Simulation summary

At the DFT-HSE06 level, a threefold-coordinated Ga atom with one dangling bond and three As neighbours, near the interface between Al2O3 and In0.5Ga0.5As(110) (0.8 Å into the In0.5Ga0.5As from interface 2, the lower (110) face of In0.5Ga0.5As against Al2O3, total charge 0, reaction: Ga• + HF → Ga-F + H) (remark: one path at one site in one model; not checked against measurements) shows a reaction energy from separated reactants to separated products of 0.69 eV.
According to HISS, dangling bond on a silicon atom with two Si and one O nearest neighbors, in the vicinity of the HfO2/Si(001) interface (0.4 Å into the Si from interface 1, the upper (001) face of Si against HfO2, total charge 0, reaction: Si• + H2 → Si-H + H) (remark: one path at one site in one model; an end point may not be fully relaxed; the same calculation in HSE06 missed its lab check) has a reaction energy from separated reactants to separated products of 0.85 eV.
According to LC-ωPBE, a silicon dangling bond with two O back-bonds and one Si back-bond near the SiO2/Si(110) interface (1.4 Å into the amorphous SiO2 from interface 1, total charge 0, reaction: Si• + HF → Si-F + H) (remark: one path at one site in one model; not checked against measurements) has a reaction energy from separated reactants to separated products of -0.74 eV.
At the r2SCAN+rVV10 level, a threefold-coordinated Si atom with one dangling bond and three Si neighbours, near the interface between HfSiO4 and Si(001) (0.5 Å into the Si from interface 2, the lower (001) face of Si against HfSiO4, total charge 0, reaction: Si• + HF → Si-F + H) (remark: one path at one site in one model; not checked against measurements) shows a reaction energy from separated reactants to separated products of 0.15 eV.
At the LC-ωPBE level, an N-Al2Ga dangling bond near the polar Al0.25Ga0.75N/Si3N4 interfaces (0.8 Å into the Al0.25Ga0.75N from interface 2, the N face, (000-1), of Al0.25Ga0.75N against Si3N4, total charge 0, reaction: N• + H2 → N-H + H) (remark: one path at one site in one model; not checked against measurements) shows a reaction energy from separated reactants to separated products of -0.41 eV.